First-principles data

Within HSE06 on r2SCAN+rVV10 geometries, the 180° DW on (010) in o-HfO2 (Pca21) (with the tetragonal pattern reversed and the polar layers shifted by half a cell, at -2% biaxial strain across the polar axis) (remark: not checked against measurements) is found to have a wall energy of 370 mJ/m² and a barrier for the whole wall to move one step (with oxygen staying in its cation tetrahedron) of 258.0 mJ/m².

Within rev-vdW-DF2//r2SCAN+rVV10, the etch step *NiF + *F → NiF2(g) (the Ni is an adatom, and takes F from the terrace) on NiAl(110) with 1.1 F per nm² on its terrace (0.92 nm² cell) (remark: not checked against measurements; the open-shell product is less sure) is found to have a desorption energy of the gaseous product of 3.47 eV and a desorption energy of the gaseous product (from its lowest adsorbed form found) of 3.71 eV.

Within r2SCAN+rVV10, the reaction Si-O + H2O → Si-OH + H-O of one molecule with one Si-O bond in a-Zn2SiO4 (at one 1.62 Å bond picked for a low transition state, with the attacked Si bonded to 4 O, and the leaving O to 1 Si and 2 Zn at angles of 95° and 142° to the bond, before the molecule comes) (remark: a learned potential made the glass) is found to have a Bader charge of the attacked Si of 3.22 e and a Bader charge of the leaving O of -1.48 e.

A free-standing 2.34 nm thick (001) film of TiSi2 in Fddd (with a the shortest axis and c the longest, 11 atomic layers) was studied in r2SCAN meta-GGA, where its relaxed interlayer spacing (layers 1 and 2 from the top) equals 2.119 Å, its relaxed interlayer spacing (layers 2 and 3 from the top) equals 2.142 Å and its relaxed interlayer spacing (layers 3 and 4 from the top) equals 2.123 Å.

Within r2SCAN meta-GGA, the hcp Ru(0001) / 7.2 O atoms per nm² / CsCl-type RuAl(110) junction (listed from the bottom up, matched at 15:8 surface cells, strained by up to 2%, close-packed rows parallel) (remark: this method missed its lab check; an idealized interface; the parted faces rebuild; a lower structure may exist) is found to have a work of separation (at the weakest cut) of 2.42 J/m².

Within r2SCAN+rVV10, an M-phase (P21/c) ZrO2 (-111) film with 5 layers of metal ions and vacuum on both sides (bare slab subjected to a biaxial strain of -1.5%) (remark: not checked against measurements) is found to have an effective coordination number in cation layer 1 (counted from the surface, mean of both faces) of 5.8, an effective coordination number in cation layer 2 (counted from the surface, mean of both faces) of 6.8 and an effective coordination number in cation layer 3 (counted from the surface, mean of both faces) of 6.8.

the uncharged aqueous species [TaO(C6H4NO2)(OH)2(H2O)] (octahedral, singlet, ligand bound by 1 carboxyl O and 1 ring N; ligand, in any protonation state: picolinate) was studied in ωB97M-V/SMD//B3LYP-D4 with 12 explicit outer waters, where its total intrinsic atomic orbital charge on the outer waters equals -0.01 e.

Within DLPNO-CCSD(T)/CBS//B3LYP-D4 plus ωB97M-V/SMD solvation with no outer waters, the ligand-exchange equilibrium [Al(H2O)6]³⁺ + C6H4NO2⁻ ⇄ [Al(C6H4NO2)(H2O)4]²⁺ + 2 H2O in aqueous medium (ligand, in any protonation state: picolinate) (remark: the same calculation in ωB97M-V/SMD missed its lab check; the method's mean absolute error on like measurements is 9.5 log units) is found to have a log10 of the binding constant at 25 °C of 17.5.

Within PBE0-D3(BJ)//ωB97X-D3(BJ), the splitting of a free AsOCl2 molecule into neutral AsOCl and Cl fragments (remark: not checked against measurements) is found to have a bond dissociation energy at 0 K of 1.46 eV.

Si(CH3)3(N(C(CH3)(NCH3))(CH3)) on Cu(111) was studied in detailed balance with unit sticking on rev-vdW-DF2 (remark: this method missed its lab check on binding energies), where its log10 of the desorption rate constant in s⁻¹ (200 °C) equals 9.5, its log10 of the desorption rate constant in s⁻¹ (300 °C) equals 11.2 and its log10 of the desorption rate constant in s⁻¹ (400 °C) equals 12.3.

interstitial O in amorphous In-Ga-Zn oxide (In:Ga:Zn = 3:1:1) (at a site where it rests at charge 0 as a peroxide ion, with O bonded to Zn at 2.00 Å, In at 2.19 Å, In at 2.21 Å, and O bonded to In at 2.33 Å, In at 2.42 Å, Zn at 2.50 Å, In at 2.55 Å, Fermi level at the conduction band minimum, against ½O2) was studied in r2SCAN meta-GGA (remark: a learned potential made the glass; not checked against measurements, and a related check on crystals missed; one site in one model), where its formation energy (charge 0) equals 0.83 eV and its formation energy (charge -2) equals -0.13 eV.

Within HSE06-D3(BJ)//r2SCAN+rVV10, the reaction Mo(CO)6 → MoC6O6* (in which the surface's Si-N bond parts) on amorphous Si3N4 with 4.3 × 10¹⁴ F/cm² and 4.3 × 10¹⁴ NH/cm² (surface cell area 1.16 nm²) (remark: r2SCAN+rVV10 missed its lab check on barriers; its edge-sharing tetrahedra may be unusually reactive; one patch of a glass that a learned potential made; the slab has a lower form) is found to have an activation barrier (from the adsorbed state) of 2.06 eV and a transition-state energy (relative to the separated reactants) of 1.37 eV.

the [Ga(H3SiO4)(H2O)5]²⁺ complex in water (octahedral, singlet, ligand bound by 1 O, protonated at O ×3; ligand, in any protonation state: silicate) was studied in B3LYP-D4/C-PCM with no outer waters, where its bond length from Ga to the ligand's O equals 1.868 Å, its shortest bond length from Ga to water equals 2.019 Å and its longest bond length from Ga to water equals 2.042 Å.

Within LC-ωPBE-D3(BJ)/SMD//B3LYP-D4, the aqueous oxidation of the Si-Ge bond of Si(GeH3)3-GeH3 (a cluster model of SiGe) by H2O2 (3 further explicit waters, etchant at 1 mol/L, multistep oxidation) (remark: this method missed its lab check) is found to have a Gibbs energy of the reactant complex relative to the separated reactants (25 °C) of 29.3 kJ/mol, a Gibbs energy of the first transition state relative to the separated reactants (Si-O forms and 2 H transfers, 25 °C) of 117.6 kJ/mol, a Gibbs energy of the intermediate relative to the separated reactants (adduct, 25 °C) of 118.5 kJ/mol, a Gibbs energy of the second transition state relative to the separated reactants (Ge-O forms, Si-Ge breaks and O-O breaks, 25 °C) of 156.5 kJ/mol and a Gibbs energy of the product complex relative to the separated reactants (25 °C) of -375.2 kJ/mol.

Si–Sn bond cleavage in SiF3-SnH3 (a cluster model of SiGeSn) by HF in aqueous solution (extra explicit waters: 3, etchant: 1 M, mechanism: associative) was studied in DLPNO-CCSD(T)/CBS//B3LYP-D4 plus ωB97M-V/SMD solvation (remark: this method missed its lab check), where its Gibbs energy of the reactant complex relative to the separated reactants (25 °C) equals 33.3 kJ/mol, its Gibbs energy of the first transition state relative to the separated reactants (Si-F forms and 2 H transfers, 25 °C) equals 45.8 kJ/mol, its Gibbs energy of the first intermediate relative to the separated reactants (adduct, 25 °C) equals 14.1 kJ/mol, its Gibbs energy of the second transition state relative to the separated reactants (Si-Sn breaks, 25 °C) equals 64.0 kJ/mol, its Gibbs energy of the second intermediate relative to the separated reactants (with the bond broken and a new group on the center, 25 °C) equals 48.8 kJ/mol and its Gibbs energy of the third intermediate relative to the separated reactants (with the bond broken and a new group on the center, 25 °C) equals 46.9 kJ/mol.

the gas-phase reaction IrCp(chd) + H2 → IrH(chd) + CpH (chd: 1,3-cyclohexadiene) was studied in PBE0-D3(BJ), where its magnitude of the transition state's imaginary frequency equals 614 cm-1, its H-H distance in the transition state (breaking bond) equals 1.911 Å, its Ir-C distance in the transition state (breaking bond) equals 2.438 Å, its C-H distance in the transition state (forming bond) equals 1.712 Å and its Ir-H distance in the transition state (forming bond) equals 1.586 Å.

a stack of two identically oriented WS2 monolayers with an interlayer registry halfway between AbA BcB and AbA CaC (registry given bottom first, anions in caps, applied Ez = D/ε0 with z pointing up, frozen ions) was studied in r2SCAN+rVV10 (remark: not checked against measurements), where its energy relative to AbA BcB stacking at -2 V/nm equals 14.29 meV per unit cell, its energy relative to AbA BcB stacking at -1 V/nm equals 14.04 meV per unit cell, its energy relative to AbA BcB stacking at -0.4 V/nm equals 13.89 meV per unit cell, its energy relative to AbA BcB stacking at 0 V/nm equals 13.79 meV per unit cell, its energy relative to AbA BcB stacking at 0.4 V/nm equals 13.69 meV per unit cell and its energy relative to AbA BcB stacking at 1 V/nm equals 13.53 meV per unit cell.

a metal–ferroelectric–metal stack (P4mm BaTiO3 (001) film, RuO2 (110) electrodes with O termination, short-circuited) (11 cation planes thick, ending in TiO2, rutile RuO2 strained to fit the film, abrupt single-domain model, planes counted from the interface that the polarization points away from) was studied in r2SCAN+rVV10 (remark: not checked against measurements), where its out-of-plane polar cation-anion offset in cation plane 1 equals 0.22 Å, its out-of-plane polar cation-anion offset in cation plane 2 equals 0.20 Å, its out-of-plane polar cation-anion offset in cation plane 3 equals 0.08 Å, its out-of-plane polar cation-anion offset in cation plane 4 equals 0.07 Å, its out-of-plane polar cation-anion offset in cation plane 5 equals 0.08 Å and its out-of-plane polar cation-anion offset in cation plane 6 equals 0.07 Å.

Within ωB97M-V//ωB97X-D3(BJ), the splitting of a free SbHCl molecule into neutral SbH and Cl fragments (remark: not checked against measurements) is found to have a bond dissociation energy at 0 K of 3.16 eV.

Within RPBE on r2SCAN+rVV10 geometries, one Na atom on free-standing monolayer 1H-MoSe2 with a vacancy of one Mo and three of its Se neighbours (cut from the upper face) (remark: not checked against measurements) is found to have a barrier to pass through the sheet from where it lands (from above) of 1.25 eV and a barrier to pass through the sheet from where it lands (from below) of 1.21 eV.

An O atom (bonded to 4 Zn; 3.66 Å from the defect) at an O vacancy holding one H (charge -1; as H on metal; the missing O was bonded to 4 Zn; nearest metals Zn at 1.4 Å, Zn at 1.6 Å, Zn at 1.8 Å, Zn at 2.2 Å and Zn at 3.6 Å) in amorphous Ga-Zn-O with Ga:Zn = 1:5 was studied in HSE06 on r2SCAN geometries (remark: such values missed their lab check; a learned potential made the glass; metals trap two of the electrons, and in HSE06 such forms are almost never as stable as charge +1), where its quadrupole coupling C_Q of ¹⁷O equals -3.15 MHz.

Within B2GP-PLYP-D3(BJ)//ωB97X-D3(BJ), gaseous RhI2 (name: rhodium diiodide) (remark: not checked against measurements; a ground state's spin is unsure; probably a little low, as the bonds to iodine come out too short) is found to have a vertical electron affinity of 3.59 eV.

Within RPBE//rev-vdW-DF2, the reaction CHNH2* → NH2* + CH* on Al/Rh-terminated RhAl(110) (remark: not checked against measurements) is found to have a reaction energy (each species adsorbed separately) of 0.36 eV.

the reaction BH* → B* + H* on Ru(0001) was studied in r2SCAN+rVV10//rev-vdW-DF2 (remark: the same calculation in rev-vdW-DF2 missed its lab check), where its activation barrier from the adsorbed reactant equals 0.20 eV.

the elementary step CoH(PF3)* + * → Co(PF3)* + H* on CoSi2(111) with Si termination was studied in harmonic transition-state theory on r2SCAN+rVV10//rev-vdW-DF2 (remark: the same calculation in rev-vdW-DF2 missed its lab check on barriers), where its log10 of the forward rate constant in s⁻¹ (200 °C) equals 11.5, its log10 of the forward rate constant in s⁻¹ (300 °C) equals 11.8, its log10 of the forward rate constant in s⁻¹ (400 °C) equals 12.1 and its log10 of the backward rate constant in s⁻¹ (300 °C, per site at unit coverages) equals 10.3.

Within r2SCAN meta-GGA, Pd on Si's site next to interstitial H in diamond cubic Si in Fd-3m (charge -1) (remark: such values missed their lab check; the ground state's spin is unsure; one k-point can split like atoms by about 0.3 eV; the frozen core may make Si's shifts 10 to 20% too large) is found to have an initial-state Si 2p binding-energy shift from the perfect crystal (one atom 4.1 Å from the defect's centre, the 3rd highest in value of 3 sorts there) of -0.45 eV, an initial-state Si 2p binding-energy shift from the perfect crystal (one atom 4.1 Å from the defect's centre, the 2nd highest in value of 3 sorts there) of -0.26 eV, an initial-state Si 2p binding-energy shift from the perfect crystal (one atom 4.1 Å from the defect's centre, the highest in value of 3 sorts there) of -0.20 eV and an initial-state Si 2p binding-energy shift from the perfect crystal (mean over 2 atoms 4.7 Å from the defect's centre) of -0.42 eV.

Within rev-vdW-DF2, the reaction Ir(cyclo[C(CHCH3)CHCHCHCH])(chd)* → Ir(chd)* + cyclo[C(CHCH3)CHCHCHCH]* on Ir(111) (chd: 1,3-cyclohexadiene) (remark: this method puts whole depositions too far uphill) is found to have a reaction energy (each species adsorbed separately) of -0.46 eV.

Within r2SCAN-D4/SMD//B3LYP-D4, the H3O⁺-promoted hydrolysis of the Si–N bond of the Si3N4 model cluster Si(NH2)2F-NHSiH3 in water (extra explicit waters: 3, etchant: 1 M, mechanism: associative) (remark: this method missed its lab check; probably overstates the barrier, as another protonated group would leave first; ωB97M-V's Si-N barriers are far below those from measured etch rates) is found to have a Gibbs energy barrier at 25 °C (largest rise from the reactants or any minimum reached first) of 26.3 kJ/mol and a log10 of the Eyring rate per bond in s⁻¹ (25 °C, 1 mol/L of etchant) of 8.2.

B in an interstitial position in Al7N8Sc in Cm (chemically ordered alloy, elemental reservoirs (Δμi = 0 for all species)) was studied in HSE06 hybrid DFT (remark: a lower state may be missing; not checked against measurements), where its formation energy with Fermi level in mid gap equals 2.75 eV, its most stable charge with Fermi level in mid gap equals 2 e, its formation energy with Fermi level at valence band top (charge +3) equals -5.12 eV, its formation energy with Fermi level at valence band top (charge +2) equals -2.63 eV, its formation energy with Fermi level at valence band top (charge +1) equals 0.35 eV and its formation energy with Fermi level at valence band top (charge -1) equals 9.22 eV.

Within CCSD(T)//PBE0-D3(BJ), the gas-phase reaction GaMe2(iPr) → GaHMe2 + propene (remark: the same calculation in ωB97M-V missed its lab check) is found to have an activation enthalpy at 298 K (one step) of 145.1 kJ/mol.

Within r2SCAN-D4//ωB97X-D3(BJ), the gas-phase dissociative electron attachment e⁻ + Pd(allyl)H → PdH⁻ + allyl (remark: not checked against measurements) is found to have a thermochemical threshold energy at 0 K of 0.92 eV.

the gas-phase ion-pair formation e⁻ + HfCp2 → HfCp⁺ + Cp⁻ + e⁻ was studied in r2SCAN-D4//ωB97X-D3(BJ) (remark: not checked against measurements; a ground state's spin is unsure), where its thermochemical threshold energy at 0 K equals 8.86 eV.